Calculated properties

Fe2Co2PdPtMn2 (space group R3m, #160)
functional: MACE-MPA-0 (machine-learned potential)
shear modulus (Hill average): 57.52 GPa
Young's modulus (Hill average): 151.4 GPa
elastic constant C11: 227.8 GPa
elastic constant C12: 82.78 GPa
elastic constant C13: 84.79 GPa
elastic constant C33: 277.5 GPa

W3MoSeS5Te2 (space group Pm)
functional: PET-OMat-S+D3(BJ) (machine-learned potential)
shear modulus (Hill average): 31.55 GPa
Young's modulus (Hill average): 79.34 GPa
highest zone-centre vibration of the computed cell: 428.5 cm⁻¹
energy of mixing from W3MoS6Te2 and W3MoSe6Te2 in the Pm structure: 0.697 meV/atom
Poisson's ratio (Hill average): 0.257

Al6Sb2PAs3 (space group Cm, #8)
functional: MACE-MPA-0 (machine-learned potential)
shear modulus (Hill average): 32.01 GPa
Young's modulus (Hill average): 83.36 GPa
highest zone-centre vibration of the computed cell: 387.7 cm⁻¹
energy of mixing from Al2PAs and Al2SbAs in the R3m structure: 1.361 meV/atom

Sr4HfZrO8 (space group P2/m, #10)
functional: SevenNet-l3i5 (machine-learned potential)
shear modulus (Hill average): 55.42 GPa
Young's modulus (Hill average): 142.5 GPa
highest zone-centre vibration of the computed cell: 598.3 cm⁻¹
energy of mixing from Sr2HfO4 and Sr2ZrO4 in the Pbam structure: 0.469 meV/atom
Poisson's ratio (Hill average): 0.285
longitudinal speed of sound in a polycrystal: 5.639 km/s

SiCO4 (space group C222_1, #20)
functional: MACE-MPA-0 (machine-learned potential)
shear modulus (Hill average): 61.80 GPa
Young's modulus (Hill average): 134.0 GPa
highest zone-centre vibration of the computed cell: 1184 cm⁻¹
energy of mixing from SiO2 and CO2 in the P41212 structure: 29.31 meV/atom
Poisson's ratio (Hill average): 0.084
longitudinal speed of sound in a polycrystal: 7.084 km/s

Re3S4Cl (space group P-1, #2)
functional: PET-MAD-S 1.6+D3(BJ) (machine-learned potential)
shear modulus (Hill average): 20.71 GPa
Young's modulus (Hill average): 51.29 GPa
Poisson's ratio (Hill average): 0.238

CdHgTe2 (space group P-4m2, #115)
functional: GGA-PBEsol
remark: doubtful
shear modulus (Hill average): 10.84 GPa
Young's modulus (Hill average): 29.92 GPa
Poisson's ratio (Hill average): 0.380
longitudinal speed of sound in a polycrystal: 2.860 km/s
transverse speed of sound in a polycrystal: 1.258 km/s
elastic Debye temperature: 130.0 K

In2TeSe (space group R3m, #160)
functional: MACE-MPA-0+D3(BJ) (machine-learned potential)
shear modulus (Hill average): 12.59 GPa
Young's modulus (Hill average): 31.77 GPa
elastic constant C11: 51.28 GPa
elastic constant C12: 18.26 GPa
elastic constant C13: 11.27 GPa
elastic constant C33: 27.76 GPa